Pb2SnGe3 [I-4m2, no. 119] (-0.75% (001) biaxial strain) was studied in PET-MAD-S 1.6 (machine-learned potential), where its mean atomic volume equals 31 Å^3/atom.
Sn2MgO5 [Cmcm, no. 63] was studied in PW91, where its mean atomic volume equals 14 Å^3/atom.
PbSi3CGe3 [R3m, no. 160] (fixed SnSi3CGe3 cell) was studied in PBE, where its near-Fermi-level density of states (DOS, window half-width ≈ 0.2 eV) equals 0.247 states/eV per atom.
Within MACE-MPA-0 (machine-learned potential), Sn2BaCaO6 [P4/mmm, no. 123] is found to have a mean atomic volume of 14 Å^3/atom.
Within HSE03, Cd3SeTe2 [Imm2, no. 44] (fixed Hg3SeTe2 cell) is found to have a calculated lowest direct band-gap energy E_dir of 1.030 eV.
Within PBEsol, NiCdO2 [R-3m, no. 166] is found to have a formation energy from the elements of -0.8 eV/atom.
Within r²SCAN+D3(BJ)-ATM, Ga2Al2PAs3 [P-4m2] (-1% biaxial strain in the (001) plane) is found to have a CBM effective mass of 0.33 m0.
Within PBEsol, Ca2K2Cl5Br [Cmmm, no. 65] is found to have a lowest zone-center optical phonon frequency (negative if imaginary) of -49.57 1/cm, a mean clamped-ion dielectric constant of 2.671 and a mean long-wavelength refractive index of 1.634.
ZnPb2WO5 [P3m1] was studied in LDA, where its near-Fermi-level density of states (DOS, window half-width ≈ 0.2 eV) equals 0.467 states/eV per atom.
SnAl [P-6m2, no. 187] (ε_[0001] = -1.5%, uniaxial) was studied in PET-OMAD-S (machine-learned potential), where its strain energy equals 1.639 meV per atom and its uniaxial tensile stress (negative in compression) equals -1.537 GPa.
Ge3Si3N8 [C2, no. 5] was studied in PET-OMAD-S (machine-learned potential), where its mean atomic volume equals 10 Å^3/atom.
η-AuSn4 [Ccce] was studied in PBEsol (remark: doubtful), where its near-Fermi-level density of states (DOS, window half-width ≈ 0.2 eV) equals 0.422 states/eV per atom.